Calculated properties

When the recoil ejection of Al from the surface of initially adsorbate-free Al(100) slab with F added at an areal density of 12.6 nm⁻² (kick along the outward normal to the Al atom, which has 6 Al-F and 2 Al-Al bonds to the surface and lies 1.16 Å below the highest atom, 1.27 nm² cell at 0 K, one trajectory after a recoil of 13.11 eV) is calculated with r2SCAN molecular dynamics, the potential energy gain after 5.74 fs is 2.56 eV, the potential energy gain after 12.86 fs is 5.05 eV, the potential energy gain after 20.32 fs is 4.67 eV, the potential energy gain after 30.25 fs is 6.21 eV, the potential energy gain after 40.91 fs is 6.62 eV and the potential energy gain after 50.21 fs is 8.23 eV.
We ran r2SCAN molecular dynamics on one impact of a neutral 35 eV Ar atom on Cl-terminated Si0.5Ge0.5(100)-(2×1) (one Cl per dimer atom) (θ = 0°, impact point 0.1 Å from the uppermost Si atom, impact parameter 0.64 Å to an Cl at +1.9 Å and 0.10 Å to an Si at 0 Å relative to the top, Ts = 0 K, depth positive below the highest host atom, negative above) (remark: one trajectory, not a mean) and found that its potential energy gain after 35 fs is 2.85 eV, its potential energy gain after 45.8 fs is 6.41 eV, its potential energy gain after 113.7 fs is 17.90 eV, its potential energy gain after 233.3 fs is 17.72 eV, its potential energy gain after 329.3 fs is 15.87 eV and its potential energy gain after 395.3 fs is 13.85 eV.
When one impact of a neutral 50 eV Ar atom on bare (111) face of Cu (incidence angle 75° from the surface normal, impact parameters 1.68 and 0.98 Å to two top-layer Cu atoms, slab at 0 K, depth measured from the topmost host atom, positive inward) is calculated with r2SCAN molecular dynamics (remark: one trajectory, not a mean), the potential energy gain after 145.8 fs is 0.96 eV and the potential energy gain after 185.9 fs is 0.70 eV.
We ran r2SCAN molecular dynamics on one impact of a neutral 50 eV Ar atom on amorphous Si3N4 bearing fluorine and NH in a rearranged geometry (at 30° polar incidence onto a 0 K slab, trajectory passing 1.59 Å from H 1.0 Å below the top and 1.66 Å from N 1.8 Å below the top, depths measured from the host's highest atom, positive downward, negative above) (remark: one trajectory, not a mean; a learned potential made the glass) and found that its potential energy gain after 0.8 fs is -0.03 eV, its potential energy gain after 5 fs is 0.01 eV, its potential energy gain after 9.2 fs is 0.49 eV, its potential energy gain after 13.4 fs is 2.26 eV, its potential energy gain after 17.8 fs is 5.36 eV and its potential energy gain after 22.4 fs is 9.31 eV.
When one impact of a neutral 25 eV Ar atom on single-layer WS2 (normal incidence, on a line 0.49 Å from S at the top and 1.42 Å from W 1.6 Å below the top, slab at 0 K, depth measured down from the highest host atom, negative above it) is calculated with r2SCAN molecular dynamics (remark: one trajectory, not a mean), the potential energy gain after 613.9 fs is 11.94 eV.
When one impact of a neutral 50 eV Ar atom on hydrogen-terminated silicon (100) in the 2×1 reconstruction (one H at each end of every dimer) (incident at 55° from the normal, on a line that passes 1.07 Å from H 1.4 Å above the top and 1.85 Å from Si at the top, slab at 0 K, depths below the host's highest atom, negative above it) is calculated with r2SCAN molecular dynamics (remark: one trajectory, not a mean), the potential energy gain after 0.8 fs is -0.01 eV, the potential energy gain after 5 fs is 0.11 eV, the potential energy gain after 9.2 fs is 0.75 eV, the potential energy gain after 13.5 fs is 2.23 eV, the potential energy gain after 18.2 fs is 2.91 eV and the potential energy gain after 23.1 fs is 5.80 eV.
We ran r2SCAN molecular dynamics on the recoil ejection of GaH from the surface of GaN(0001), with H on three in four of the top Ga atoms (single 9.915 eV recoil event, entire GaH fragment knocked perpendicularly away from the surface, initially held by 3 Ga–N bonds with its Ga atom 1.55 Å lower than the highest atom, lateral cell area 1.05 nm², 0 K) and found that its potential energy gain after 10.3 fs is 1.28 eV, its potential energy gain after 22.3 fs is 3.78 eV, its potential energy gain after 35.8 fs is 6.38 eV, its potential energy gain after 58.3 fs is 8.22 eV and its potential energy gain after 97.3 fs is 8.34 eV.
When the recoil ejection of Cl from the surface of Cl-substituted a-HfO2 that started with 6.7 OH per nm², with 5.0 Cl per nm² replacing OH (Cl sitting 2.01 Å below the top atom, 3-fold coordinated to substrate Hf, one run after a 7.69 eV kick straight out along the normal, lateral cell area 1.19 nm², 0 K) is calculated with r2SCAN molecular dynamics (remark: the fragment may still share charge with the slab where its flight was stopped; a learned potential made the glass), the potential energy gain after 75.82 fs is 4.99 eV, the potential energy gain after 90.82 fs is 5.23 eV and the potential energy gain after 105.82 fs is 5.37 eV.